* mercuric molybdate (C2/c), +2.4% strain applied along the [100] axis: DFT-r2SCAN total (electronic + ionic) dielectric constant 12.7